Simulation summary

crystal	symmetry	case	method	remark	result	observed
C4Si3Ta	No. 156	-	GFN1-xTB (tight binding)	-	volume 12 Å³ per atom	-
Hf2S	No. 63	chlorine incorporated on the sulfur sublattice, -0.75% biaxial strain in the (11-20) plane, 1/8 doping	PBE	-	lattice constant a 3.401 Å; lattice constant b 5.814 Å; lattice constant c 11.70 Å; mean distance from the doped site to its 6 nearest neighbours 2.669 Å; change in volume per atom -0.145 %	-
NiSe	No. 129	nanosheet, 2 monolayers	PBE+D3(BJ)	-	density of states within about 0.2 eV of the Fermi level 1.222 states/eV per atom	-
Al4GeO8	No. 12	(001) face, 7.6 Å thick	r2SCAN	-	mean distance to the nearest neighbour 1.779 Å; distance between the film's outermost nuclei 6.704 Å; shortest distance between two atoms 1.714 Å	-
SnSiO4	P-421m	(100) surface, 6.7 Å film	LDA	-	electron affinity 6.0 eV	-
AsGa2In2N3	No. 42	-	PET-OMAD-S (machine-learned potential)	-	volume 16 Å³ per atom	-
Cs2Hg2S3Se3Y2	No. 8	-	MACE-MPA-0 (machine-learned potential)	-	transverse speed of sound in a polycrystal 1.546 km/s; elastic Debye temperature 162.1 K	-
In6N5P	No. 157	-	MACE-MPA-0 (machine-learned potential)	-	volume 17 Å³ per atom	-
HfSi6Ta2	No. 21	(001) face, 19.9 Å thick	r2SCAN	-	mean distance to the nearest neighbour 2.583 Å; distance between the film's outermost nuclei 17.86 Å; shortest distance between two atoms 2.548 Å	-
Sn2SSe	Pmn21	Br substituting for S, 1 in 8	r2SCAN+rVV10	-	lattice constant a 4.031 Å; lattice constant b 11.49 Å; lattice constant c 4.519 Å; mean distance from the doped site to its 3 nearest neighbours 3.015 Å; change in volume per atom 0.622 %	-
AlGa2In2P5	No. 119	-	GFN1-xTB (tight binding)	-	bulk modulus 72 GPa	-
AlO4Ta	No. 60	(010) face, 5.7 Å thick	PBE0@PBE	-	electron affinity 2.2 eV	-
GeCSi10	Cm	-	MACE-MPA-0 (machine-learned potential)	-	bulk modulus 73 GPa	-
HfNbCN	P3m1	(11-20) surface, 7.7 Å film	PBEsol	-	mean distance to the nearest neighbour 2.124 Å; distance between the film's outermost nuclei 6.186 Å; shortest distance between two atoms 2.023 Å	-
GeSSeSn	No. 160	-	PBEsol	-	volume 23 Å³ per atom	-
CdHg3S2Te2	Cmm2	-	r2SCAN0	-	computed band gap 0.5 eV	-
α-quartz GeO2	P3121	(0001) surface, 9.4 Å film	HSE06@PBE	-	computed smallest direct gap 4.986 eV	bulk GeO2 (hexagonal, quartz type, P3121): band gap 6.6 eV
SiC	Cm	(010) surface, 4.3 Å film	RPBE	-	ionization potential 4.6 eV	SiC (phase not stated): ionisation energy 6.46 eV (p-type; sum of electron affinity and band gap)
BrC2ILa2	-	neutral bromine-on-iodine antisite defect in a sheet, 24-atom host supercell	r2SCAN	-	density of states within about 0.4 eV of the Fermi level 0.257 states/eV per atom	-
ordered Ti0.5Zr0.5Si2	No. 6	-	PBE	-	density of states within about 0.4 eV of the Fermi level 0.270 states/eV per atom	-
AlBNP	No. 156	neutral nitrogen vacancy, 36-atom supercell, -1% in-plane biaxial strain, (0001)-oriented in the ordered crystal's frame, pure-element reservoirs	PBEsol	doubtful: it includes the strain energy of another functional's geometry	defect formation energy 4.7 eV	-
C2Pa	No. 139	(001) face, 6.1 Å thick	r2SCAN	-	density of states within about 0.2 eV of the Fermi level 1.302 states/eV per atom	-
Ag2AlMg	No. 225	(110) face, 4.6 Å thick	EAM (force field)	-	surface energy 0.7 J/m²	-
BiSb3Se3Te3	No. 8	nanosheet, 2 monolayers	LDA	doubtful: the gap is so narrow that the bands may be crossed or inverted	computed smallest direct gap 0.114 eV	-